Crystal; Symmetry; Method; Remark; Energy relative to the composition-weighted average of CdHg2SSe2 and ZnHg2SSe2 in their Cmc21 forms [meV per atom]
Hg4CdZnS2Se4; Cm, #8; HSE06; doubtful: it includes the strain energy of another functional's geometry; 2.562